Simulation summary

We ran PBEsol on r2SCAN+rVV10 geometries on an MFM capacitor at V = 0 (film: Pca21 Hf<sub>0.5</sub>Zr<sub>0.5</sub>O<sub>2</sub> (001), both electrodes: W (110)) (abrupt-interface single-domain slab with 8 cation planes, ordered cation arrangement, film lattice imposed in plane on bcc W, zero of polarization at cubic fluorite, 1/2 N inserted at the top interface per topmost cation, P toward the top electrode) (remark: not checked against measurements) and found that its shift of the top interface's electron barrier from the stoichiometric interface's is -0.05 eV. We ran r2SCAN ΔSCF on r2SCAN+rVV10 geometries on a C atom (in C7H11HfN; bonded to H, 2 C and Hf; one of 5 alike) of the adsorbed product of the step O-H* + O-Hf(C5H5)(NMe2)2* → (O)2Hf(C5H5)(NMe2)* + HNMe2 (earlier: HfCp(NMe2)3 binds at O-H and loses NMe2 as HNMe2) on surface-hydroxylated m-HfO<sub>2</sub>(001) (7.6 OH_br/nm²) (surface coverage 0.95 nm⁻²) (remark: its lab check passed, but had no case like this; the product may have lower forms) and found that its core-level C 1s binding energy (from the vacuum level of the adsorbate-free surface, calibrated to one measured line) is 289.79 eV. We ran hybrid DFT (HSE06) on Ge on Zr's site next to Ti on Zr's site in monoclinic ZrO2 (space group P21/c) (charge +1, spin 1/2, about C1 symmetry, nucleus: Ge with 5 O at 1.86 to 1.97 Å, part of the defect, 2.82 Å from the atom with the most spin) (remark: a lower, rearranged state exists; the isotropic part lacks core polarization) and found that its principal ⁷³Ge hyperfine value (smallest in size) is 4.15 MHz, its principal ⁷³Ge hyperfine value (middle in size) is 4.23 MHz and its principal ⁷³Ge hyperfine value (largest in size) is 4.64 MHz. When the transition state of the gas-phase oxidative addition Ir(C2H4)(acac) + CH3CH2I → Ir(C2H4)(C2H5)(acac)I (singlet path; acac: acetylacetonate) is calculated with ωB97X-D3(BJ), the magnitude of the imaginary frequency is 333 cm-1 and the total Hirshfeld charge on the first reactant's atoms is -0.16 e. We ran HSE06 on r2SCAN+rVV10 geometries on monoclinic (P21/c) Hf0.5Zr0.5O2 with Sr on 3.12% of the cation sites and compensating vacancies on 1.56% of the O sites (clamped to the polar phase's (001) plane at -1% biaxial strain, in its own lowest orientation, one quasi-random Zr16Hf15SrO63 cell) (remark: not checked against measurements) and found that its energy relative to the polar Pca21 film is -38.9 meV per formula unit. We ran PBEsol on rescaled r2SCAN geometries on the Cu-O pair (Cu on Ru's site and interstitial O) in Ru (space group P63/mmc) (96-site supercell, 1.86 Å apart, sharing no host neighbours, O beside 3 Ru) (remark: not checked against measurements; the interaction reaches far, so further shells and periodic images may matter) and found that its binding energy (positive if they attract) is 0.204 eV. We ran PBEsol on HSE06 geometries on C on O's site next to S on O's site in alpha-quartz SiO2 (space group P3221) (charge +1, spin 1/2, about C1 symmetry, nucleus: Si with 3 O at 1.58 to 1.60 Å and 1 S at 2.27 Å, 3.61 Å from the atom with the most spin) (remark: the isotropic part lacks core polarization) and found that its isotropic ²⁹Si hyperfine coupling a is -84.5 MHz and its axial ²⁹Si hyperfine coupling b (A∥ = a + 2b) is -6.10 MHz. We ran DD-r2SCAN on Os on Ga's site in beta-Ga2O3 (space group C2/m) (on the Ga site with 6 O neighbours at a mean 2.00 Å, net spin 2 μB at charge +1 and 1 μB at charge 0) (remark: such values missed their lab check) and found that its vertical emission energy if radiative (electron capture at charge +1) is 0.62 eV and its vertical photoionization energy (electron release from charge 0) is 2.35 eV. When Hf on Si's site next to Si on N's site in β-Si3N4 (space group P63/m) (in its lowest form at each charge) is calculated with hybrid DFT (HSE06) (remark: the supercell may bias an open shell's anisotropy; not checked against measurements), the lowest principal value of the elastic dipole (positive if it expands the crystal) (charge -2, Fermi level at the valence band top) is 13.5 eV, the middle principal value of the elastic dipole (positive if it expands the crystal) (charge -2, Fermi level at the valence band top) is 18.9 eV and the highest principal value of the elastic dipole (positive if it expands the crystal) (charge -2, Fermi level at the valence band top) is 36.7 eV. When an O atom (bonded to 2 In and 2 Zn; 2.84 Å from the defect) at interstitial H (charge -1; as H on metal; nearest metals In at 1.9 Å, In at 2.0 Å, In at 2.2 Å, In at 3.0 Å and Zn at 3.3 Å) in indium zinc oxide (amorphous, 2 In per 1 Zn) is calculated with DFT (r2SCAN) (remark: such values missed their lab check; a learned potential made the glass; usually not the lowest form at this charge; includes a lasting rearrangement of the glass), the quadrupole coupling C_Q of ¹⁷O is 1.89 MHz and the field-gradient asymmetry η is 0.74. When Ni on Ga's site in zinc-blende GaAs (space group F-43m) (neutral, 3 unpaired electrons, 1e20 defects/cm³) is calculated with HSE06 (partly with r2SCAN force constants) + T-matrix and Boltzmann transport (remark: the same calculation in r2SCAN missed its lab check; leaves out scattering by the defect's spin or reorientation; from a small supercell, whose images affect the defect strongly), the reduction of the lattice thermal conductivity at 300 K is 37 % and the added thermal resistivity at 300 K is 13 m K/kW. When lone strontium atom on a free-standing one-layer 1T-TiS<sub>2</sub> membrane with one missing S atom in the top face (adatom arriving from the upper side, at its relaxed position, 47-atom periodic layer) is calculated with r2SCAN+rVV10, the work function (on the atom's side) is 4.65 eV.